Formula; Case; Functional; Remark; Result
fully strained Al0.25Ga0.75N on (0001) GaN; "N vacancy (charge 0; spin moment 1 μB; 1.6 Å into the Al0.25Ga0.75N from the interface at the N face (000-1) of GaN; nearest its centre are Ga at 1.9 Å, Ga at 1.9 Å and Ga at 1.9 Å) in a stack"; PBEsol on HSE06 geometries; "atoms' shifts narrowly missed their lab check; one small model of the interface; the alloy is an ordered stand-in"; "initial-state shift in the 2p binding energy of one gallium atom caused by the defect centered 3.2 Å away 0.02 eV; defect-induced initial-state N 1s binding-energy shift averaged over 2 atoms 3.2 Å from the defect center 0.01 eV; defect-induced ΔE_B(N 1s) (initial state, one atom 3.3 Å from the defect center, lower of 2 distinct values there) -0.12 eV; average initial-state N 1s BE shift due to the defect for the 2 atoms in the higher-valued of 2 groups 3.3 Å from its center -0.01 eV"
Al2O3 on GaN(0001); "N dangling bond (backed by three Ga) with O in place of the N (charge 0; 1.2 Å into the GaN from the interface at the N face (000-1) of GaN; nearest its centre are O at 0.0 Å, Ga at 1.9 Å and Ga at 1.9 Å) in a stack"; PBEsol on HSE06 geometries; "atoms' shifts narrowly missed their lab check; one small model of the interface; the glass has partly ordered"; "defect-induced initial-state Ga 2p binding-energy shift averaged over 3 atoms 1.9 Å from the defect center 0.07 eV; defect-induced initial-state N 1s binding-energy shift averaged over 3 atoms 3.0 Å from the defect center -0.02 eV; initial-state shift in the 2p binding energy of one gallium atom caused by the defect centered 3.0 Å away 0.00 eV; defect-induced initial-state N 1s binding-energy shift averaged over 6 atoms 3.2 Å from the defect center 0.08 eV; initial-state shift in the 1s binding energy of one oxygen atom caused by the defect centered 3.3 Å away -0.12 eV; initial-state shift in the 1s binding energy of one oxygen atom caused by the defect centered 3.4 Å away -0.13 eV"
amorphous-SiO2/β-Ga2O3(-201) stack; "O vacancy (charge +2; 1.3 Å into the amorphous SiO2 from the interface; nearest its centre are O at 2.6 Å, O at 2.7 Å and Si at 2.9 Å) in a stack"; PBEsol on HSE06 geometries; "atoms' shifts narrowly missed their lab check; one small model of the interface; includes a wider rearrangement of the stack; atoms move off their sites"; "initial-state shift in the 2p binding energy of one gallium atom caused by the defect centered 3.9 Å away 0.49 eV; initial-state shift in the 1s binding energy of one oxygen atom caused by the defect centered 4.0 Å away 0.62 eV; initial-state shift in the 2p binding energy of one gallium atom caused by the defect centered 4.0 Å away 0.73 eV; initial-state shift in the 2p binding energy of one silicon atom caused by the defect centered 4.1 Å away 0.41 eV"